According to r2SCAN + spin-orbit coupling, PbNb3S6 [P6_3/mcm] (r2SCAN-relaxed structure) has a ρλ along the a axis at constant λ of 26.6 ×10⁻¹⁶ Ω m², a product of bulk resistivity and electron mean free path for current along c, with constant mean free path of 706 ×10⁻¹⁶ Ω m² and a ρ_0λ from the directionally averaged conductivity in the constant-mean-free-path approximation of 39.2 ×10⁻¹⁶ Ω m².

At the LAK level, MgPd5P [P4/mmm] (remark: not checked against measurements) shows a ρλ along the a axis at constant λ of 21.0 ×10⁻¹⁶ Ω m², a product of bulk resistivity and electron mean free path for current along c, with constant mean free path of 13.9 ×10⁻¹⁶ Ω m² and a direction-averaged ρ₀λ product (constant mean free path approximation) of 18.0 ×10⁻¹⁶ Ω m².

At the r2SCAN + spin-orbit coupling level, hexagonal Laves phase YOs2 (r2SCAN-relaxed structure) shows a ρλ along the a axis at constant λ of 16.7 ×10⁻¹⁶ Ω m², a product of bulk resistivity and electron mean free path for current along c, with constant mean free path of 8.95 ×10⁻¹⁶ Ω m² and a ρ_0λ from the directionally averaged conductivity in the constant-mean-free-path approximation of 13.0 ×10⁻¹⁶ Ω m².

According to PBEsol, LaPd2Al3 [P6/mmm] (r2SCAN-relaxed structure) has a ρλ along the a axis at constant λ of 10.7 ×10⁻¹⁶ Ω m², a product of bulk resistivity and electron mean free path for current along c, with constant mean free path of 14.9 ×10⁻¹⁶ Ω m² and a ρ_0λ from the directionally averaged conductivity in the constant-mean-free-path approximation of 11.8 ×10⁻¹⁶ Ω m².

According to r2SCAN + spin-orbit coupling, Ta6Ga5 [P63/mmc] (r2SCAN structure) has a ρλ along the a axis at constant λ of 25.3 ×10⁻¹⁶ Ω m², a product of bulk resistivity and electron mean free path for current along c, with constant mean free path of 19.1 ×10⁻¹⁶ Ω m² and a ρ_0λ from the directionally averaged conductivity in the constant-mean-free-path approximation of 22.8 ×10⁻¹⁶ Ω m².

At the r2SCAN + spin-orbit coupling level, CaAg [Cmcm] (remark: not checked against measurements) shows a ρλ along the a axis at constant λ of 17.8 ×10⁻¹⁶ Ω m², a product of bulk resistivity and electron mean free path for current along b, with constant mean free path of 15.5 ×10⁻¹⁶ Ω m², a product of bulk resistivity and electron mean free path for current along c, with constant mean free path of 10.2 ×10⁻¹⁶ Ω m² and a direction-averaged ρ₀λ product (constant mean free path approximation) of 13.7 ×10⁻¹⁶ Ω m².

At the LAK level, AlB2-type tantalum diboride [P6/mmm] (r2SCAN-relaxed structure) shows a ρλ along the a axis at constant λ of 5.82 ×10⁻¹⁶ Ω m², a product of bulk resistivity and electron mean free path for current along c, with constant mean free path of 5.43 ×10⁻¹⁶ Ω m² and a ρ_0λ from the directionally averaged conductivity in the constant-mean-free-path approximation of 5.69 ×10⁻¹⁶ Ω m².

At the r²SCAN level, Sc2BC2 [I4/mmm] (r2SCAN-relaxed structure) shows a ρλ along the a axis at constant λ of 20.6 ×10⁻¹⁶ Ω m², a product of bulk resistivity and electron mean free path for current along c, with constant mean free path of 10.6 ×10⁻¹⁶ Ω m² and a ρ_0λ from the directionally averaged conductivity in the constant-mean-free-path approximation of 15.6 ×10⁻¹⁶ Ω m².

According to HSE06, Zr5AgSb3 [P6_3/mcm] (r2SCAN-relaxed structure) has a ρλ along the a axis at constant λ of 41.6 ×10⁻¹⁶ Ω m², a product of bulk resistivity and electron mean free path for current along c, with constant mean free path of 15.8 ×10⁻¹⁶ Ω m² and a ρ_0λ from the directionally averaged conductivity in the constant-mean-free-path approximation of 26.9 ×10⁻¹⁶ Ω m².

At the RPBE level, ZrGa2-type Al2Ti (a < b setting) (remark: not checked against measurements) shows a ρλ along the a axis at constant λ of 14.9 ×10⁻¹⁶ Ω m², a product of bulk resistivity and electron mean free path for current along b, with constant mean free path of 20.7 ×10⁻¹⁶ Ω m², a product of bulk resistivity and electron mean free path for current along c, with constant mean free path of 25.0 ×10⁻¹⁶ Ω m² and a direction-averaged ρ₀λ product (constant mean free path approximation) of 19.3 ×10⁻¹⁶ Ω m².

At the r²SCAN level, Mg3FeAl9Si5 [P-62m] (r2SCAN-relaxed structure) shows a ρλ along the a axis at constant λ of 29.7 ×10⁻¹⁶ Ω m², a product of bulk resistivity and electron mean free path for current along c, with constant mean free path of 30.1 ×10⁻¹⁶ Ω m² and a ρ_0λ from the directionally averaged conductivity in the constant-mean-free-path approximation of 29.9 ×10⁻¹⁶ Ω m².

At the LAK level, LaPd2Ga [Pnma] (crystal structure from r²SCAN, lattice constants ordered c < b < a) shows a ρλ along the a axis at constant λ of 27.1 ×10⁻¹⁶ Ω m², a product of bulk resistivity and electron mean free path for current along b, with constant mean free path of 18.7 ×10⁻¹⁶ Ω m², a product of bulk resistivity and electron mean free path for current along c, with constant mean free path of 27.1 ×10⁻¹⁶ Ω m² and a ρ_0λ from the directionally averaged conductivity in the constant-mean-free-path approximation of 23.6 ×10⁻¹⁶ Ω m².

At the r2SCAN + spin-orbit coupling level, niobium monosulfide (NbS) [P-6m2] (r2SCAN-relaxed structure) shows a ρλ along the a axis at constant λ of 9.74 ×10⁻¹⁶ Ω m², a product of bulk resistivity and electron mean free path for current along c, with constant mean free path of 6.31 ×10⁻¹⁶ Ω m² and a ρ_0λ from the directionally averaged conductivity in the constant-mean-free-path approximation of 8.25 ×10⁻¹⁶ Ω m².

At the LAK level, SrNiGe2 [Cmcm] (r2SCAN structure, axes c < a < b) shows a ρλ along the a axis at constant λ of 13.9 ×10⁻¹⁶ Ω m², a product of bulk resistivity and electron mean free path for current along b, with constant mean free path of 23.2 ×10⁻¹⁶ Ω m², a product of bulk resistivity and electron mean free path for current along c, with constant mean free path of 10.1 ×10⁻¹⁶ Ω m² and a ρ_0λ from the directionally averaged conductivity in the constant-mean-free-path approximation of 14.0 ×10⁻¹⁶ Ω m².

According to TASK, LiAg2Ge [Fm-3m] (remark: not checked against measurements) has a ρλ at constant λ of 11.7 ×10⁻¹⁶ Ω m².

According to r2SCAN + spin-orbit coupling, Ir2Al9 [P21/c] (r2SCAN structure, axes a < b < c) has a ρ_0λ from the directionally averaged conductivity in the constant-mean-free-path approximation of 30.8 ×10⁻¹⁶ Ω m².

According to r2SCAN + spin-orbit coupling, Ta3Sn [Pm-3n] (r2SCAN-relaxed structure) has a ρλ at constant λ of 11.0 ×10⁻¹⁶ Ω m².

According to HSE06, YIr2Si2 [I4/mmm] (remark: not checked against measurements) has a ρλ along the a axis at constant λ of 22.4 ×10⁻¹⁶ Ω m², a product of bulk resistivity and electron mean free path for current along c, with constant mean free path of 12.8 ×10⁻¹⁶ Ω m² and a direction-averaged ρ₀λ product (constant mean free path approximation) of 18.0 ×10⁻¹⁶ Ω m².

At the PBEsol level, NiRhAs [P4/nmm] (r2SCAN-relaxed structure) shows a ρλ along the a axis at constant λ of 25.9 ×10⁻¹⁶ Ω m², a product of bulk resistivity and electron mean free path for current along c, with constant mean free path of 38.3 ×10⁻¹⁶ Ω m² and a ρ_0λ from the directionally averaged conductivity in the constant-mean-free-path approximation of 29.0 ×10⁻¹⁶ Ω m².

At the RPBE level, V3B2 [P4/mbm] (remark: not checked against measurements) shows a ρλ along the a axis at constant λ of 16.7 ×10⁻¹⁶ Ω m², a product of bulk resistivity and electron mean free path for current along c, with constant mean free path of 10.1 ×10⁻¹⁶ Ω m² and a direction-averaged ρ₀λ product (constant mean free path approximation) of 13.7 ×10⁻¹⁶ Ω m².

At the r²SCAN level, SrPtSn [Pnma] (crystal structure from r2SCAN, cell edges b, a, c in order of increasing length) shows a ρλ along the a axis at constant λ of 31.4 ×10⁻¹⁶ Ω m², a product of bulk resistivity and electron mean free path for current along b, with constant mean free path of 19.7 ×10⁻¹⁶ Ω m², a product of bulk resistivity and electron mean free path for current along c, with constant mean free path of 22.2 ×10⁻¹⁶ Ω m² and a ρ_0λ from the directionally averaged conductivity in the constant-mean-free-path approximation of 23.5 ×10⁻¹⁶ Ω m².

According to r2SCAN + spin-orbit coupling, Ta2N [P-31m] (r2SCAN structure) has a ρλ along the a axis at constant λ of 23.6 ×10⁻¹⁶ Ω m², a product of bulk resistivity and electron mean free path for current along c, with constant mean free path of 10.3 ×10⁻¹⁶ Ω m² and a ρ_0λ from the directionally averaged conductivity in the constant-mean-free-path approximation of 16.5 ×10⁻¹⁶ Ω m².

According to LAK, NiPdAs [P-62m] (r2SCAN-relaxed structure) has a ρλ along the a axis at constant λ of 14.3 ×10⁻¹⁶ Ω m², a product of bulk resistivity and electron mean free path for current along c, with constant mean free path of 11.6 ×10⁻¹⁶ Ω m² and a ρ_0λ from the directionally averaged conductivity in the constant-mean-free-path approximation of 13.2 ×10⁻¹⁶ Ω m².

According to r²SCAN, La2Rh2Cd [P4/mbm] (r2SCAN-relaxed structure) has a ρλ along the a axis at constant λ of 28.0 ×10⁻¹⁶ Ω m², a product of bulk resistivity and electron mean free path for current along c, with constant mean free path of 18.3 ×10⁻¹⁶ Ω m² and a ρ_0λ from the directionally averaged conductivity in the constant-mean-free-path approximation of 23.8 ×10⁻¹⁶ Ω m².

According to LAK, Hf3Cu4Ge2 [P-62m] (r2SCAN-relaxed structure) has a ρλ along the a axis at constant λ of 28.1 ×10⁻¹⁶ Ω m², a product of bulk resistivity and electron mean free path for current along c, with constant mean free path of 28.4 ×10⁻¹⁶ Ω m² and a ρ_0λ from the directionally averaged conductivity in the constant-mean-free-path approximation of 28.2 ×10⁻¹⁶ Ω m².

At the LAK level, LaRhIn5 [P4/mmm] (r2SCAN-relaxed structure) shows a ρλ along the a axis at constant λ of 17.4 ×10⁻¹⁶ Ω m², a product of bulk resistivity and electron mean free path for current along c, with constant mean free path of 27.1 ×10⁻¹⁶ Ω m² and a ρ_0λ from the directionally averaged conductivity in the constant-mean-free-path approximation of 19.8 ×10⁻¹⁶ Ω m².

At the LAK level, Mo2N [I41/amd] (r2SCAN structure) (remark: the lattice has imaginary phonons at 295 K in one or more functionals) shows a ρλ along the a axis at constant λ of 8.04 ×10⁻¹⁶ Ω m², a product of bulk resistivity and electron mean free path for current along c, with constant mean free path of 8.93 ×10⁻¹⁶ Ω m² and a ρ_0λ from the directionally averaged conductivity in the constant-mean-free-path approximation of 8.32 ×10⁻¹⁶ Ω m².

At the RPBE level, fluorite-type AuIn2 (remark: not checked against measurements) shows a ρλ at constant λ of 12.1 ×10⁻¹⁶ Ω m².

At the PBEsol level, Zr2PdSb3 [P-4m2] (r2SCAN structure) shows a ρλ along the a axis at constant λ of 14.7 ×10⁻¹⁶ Ω m², a product of bulk resistivity and electron mean free path for current along c, with constant mean free path of 55.7 ×10⁻¹⁶ Ω m² and a ρ_0λ from the directionally averaged conductivity in the constant-mean-free-path approximation of 19.5 ×10⁻¹⁶ Ω m².

At the PBEsol level, LaNiBN [P4/nmm] (r2SCAN structure) shows a ρλ along the a axis at constant λ of 10.1 ×10⁻¹⁶ Ω m², a product of bulk resistivity and electron mean free path for current along c, with constant mean free path of 19.6 ×10⁻¹⁶ Ω m² and a ρ_0λ from the directionally averaged conductivity in the constant-mean-free-path approximation of 12.1 ×10⁻¹⁶ Ω m².

At the r2SCAN + spin-orbit coupling level, Ti2Pd3 [Cmcm] (crystal structure from r²SCAN, lattice constants ordered c < b < a) shows a ρλ along the a axis at constant λ of 22.2 ×10⁻¹⁶ Ω m², a product of bulk resistivity and electron mean free path for current along b, with constant mean free path of 16.0 ×10⁻¹⁶ Ω m², a product of bulk resistivity and electron mean free path for current along c, with constant mean free path of 14.6 ×10⁻¹⁶ Ω m² and a ρ_0λ from the directionally averaged conductivity in the constant-mean-free-path approximation of 17.0 ×10⁻¹⁶ Ω m².

At the PBEsol level, Mg3TiNi2 [Fd-3m] (r2SCAN-relaxed structure) shows a ρλ at constant λ of 22.8 ×10⁻¹⁶ Ω m².